DFT results

HSE06 predicts that a neutral missing Se atom (site 1 of 2) in ordered PbSe0.375Te0.625 (#115) (32-atom supercell) has a calculated energy gap between occupied and unoccupied states of 0.000 eV.

r²SCAN predicts that a S atom occupying a N lattice site (site 2 of 3) in In4N3P (#6) (1/12 substitution) has a calculated energy gap between occupied and unoccupied states of 0.000 eV.

PBEsol predicts that a Ge atom occupying a Te lattice site in stannite CdCu2SiTe4 (#121) (25% Ge-doped) has a calculated energy gap between occupied and unoccupied states of 0.000 eV.

r²SCAN gives Hg2STe (P-4m2) a calculated energy gap between occupied and unoccupied states of 0.000 eV.

r2SCAN-L predicts that I substituting for S in stannite Cu2CdSnS4 (I-42m) (1 in 16) has a calculated energy gap between occupied and unoccupied states of 0.000 eV.

HSE06 gives a S atom occupying a Cl lattice site in AgCl6CoRb2 (#225) (1/24 substitution) a calculated energy gap between occupied and unoccupied states of 0.000 eV, a net spin magnetic moment per cell of 13 Bohr magnetons and a maximum site-projected spin moment of 2.965 Bohr magnetons.

PBE0 gives CuH2O6Se2 (#14) (remark: not the ground state) a calculated energy gap between occupied and unoccupied states of 4.396 eV and a maximum site-projected spin moment of 0.774 Bohr magnetons.

SOGGA11 gives stannite-type copper cadmium tin selenide a calculated energy gap between occupied and unoccupied states of 0.000 eV.

PBEsol predicts that AsB4PSb2 (#25) has a calculated energy gap between occupied and unoccupied states of 0.146 eV.

LDA gives an Al atom occupying a Sn lattice site in Pb5S5SnTe (#156) (1/4 substitution) a calculated energy gap between occupied and unoccupied states of 0.000 eV.

HSE06 predicts that a neutral W antisite on the Te site in Mo3Se6Te2W (#44) (24-atom supercell) has a calculated energy gap between occupied and unoccupied states of 0.000 eV.

HSE06 gives Se substituting for In in In2Si2O7 (C2/m) (1 in 6) a calculated energy gap between occupied and unoccupied states of 2.120 eV, a net spin magnetic moment per cell of 1 Bohr magnetons and a maximum site-projected spin moment of 0.372 Bohr magnetons.

DD-r2SCANH predicts that a neutral Pb interstitial in K2PbCr2O8 (R-3m) (26-atom cell) has a calculated energy gap between occupied and unoccupied states of 0.785 eV, a net spin magnetic moment per cell of 2 Bohr magnetons and a maximum site-projected spin moment of 0.966 Bohr magnetons.

PBEsol gives a Cl atom occupying an O lattice site (site 2 of 4) in potassium iodate (KIO3) (#146) (1/24 substitution) a calculated energy gap between occupied and unoccupied states of 0.000 eV.

PBEsol gives a neutral Mo-on-Te antisite (site 3 of 3) in W3MoS5Te3 (Cm) (24-atom cell) a calculated energy gap between occupied and unoccupied states of 0.000 eV.

rVV10 gives a Cl atom occupying a Te lattice site (site 2 of 2) in In4SSeTe2 (#160) (1/8 substitution) a calculated energy gap between occupied and unoccupied states of 0.000 eV.

r2SCAN50 predicts that a neutral missing Ga atom (site 2 of 3) in Al3Ga3InN7 (#160) (42-atom supercell) has a calculated energy gap between occupied and unoccupied states of 2.585 eV, a net spin magnetic moment per cell of 3 Bohr magnetons and a maximum site-projected spin moment of 0.675 Bohr magnetons.

HSE06 gives a C atom occupying a N lattice site (site 1 of 4) in GaN7Sc6 (#139) (7.14% C-doped) (remark: doubtful: the cell isn't fully relaxed) a calculated energy gap between occupied and unoccupied states of 0.000 eV.

r²SCAN gives a Rh atom occupying a Fe lattice site in B20 iron monosilicide (1/32 substitution) a calculated energy gap between occupied and unoccupied states of 0.000 eV.

PBEsol predicts that a neutral missing Al atom (site 1 of 4) in Al4As4GaN (#8) (50-atom supercell) has a calculated energy gap between occupied and unoccupied states of 0.000 eV.

PBEsol gives Na substituting for V in zircon-type ScVO4 (I41/amd) (1 in 8) a calculated energy gap between occupied and unoccupied states of 0.281 eV.

MS-B86bl gives Al3In3NP5 (#156) a calculated energy gap between occupied and unoccupied states of 0.000 eV.

HSE06 gives a neutral Sn antisite on the S site in PbSSeSn (#10) (32-atom supercell) a calculated energy gap between occupied and unoccupied states of 0.000 eV.

LDA gives a Si atom occupying a S lattice site in alpha-germanium monosulfide (12.5% Si-doped) a calculated energy gap between occupied and unoccupied states of 0.000 eV.

PBEsol gives a neutral Sb antisite on the In site (site 1 of 5) in Al2In5P4Sb3 (#8) (42-atom supercell) a calculated energy gap between occupied and unoccupied states of 0.000 eV.

HSE06 gives a Sb atom occupying a Sn lattice site in CdPbSn2Te4 (#2) (1/8 substitution) a calculated energy gap between occupied and unoccupied states of 0.000 eV.

r²SCAN predicts that InGa6As3Sb4 (Imm2) has a calculated energy gap between occupied and unoccupied states of 0.178 eV.

MN12-SX gives a neutral Hg antisite on the Zn site (next to 4 Te) in HgSeTeZn (#156) (32-atom supercell) a calculated energy gap between occupied and unoccupied states of 0.114 eV.

HSE06 predicts that an Ir atom occupying a W lattice site (site 2 of 2) in γ-tungsten trioxide (1/8 substitution) has a calculated energy gap between occupied and unoccupied states of 0.673 eV.

PBEsol gives a neutral Si vacancy (site 6 of 6) in SiSn (Pmm2) (24-atom cell) a calculated energy gap between occupied and unoccupied states of 0.000 eV.

HSE06 predicts that a Sb atom occupying a Zn lattice site (next to 4 Te) in Hg2STe3Zn2 (#8) (1/8 substitution) has a calculated energy gap between occupied and unoccupied states of 0.000 eV.

PBEsol gives a Cd atom occupying an In lattice site (site 2 of 4) in AlIn4PSb4 (#8) (1/12 substitution) a calculated energy gap between occupied and unoccupied states of 0.000 eV.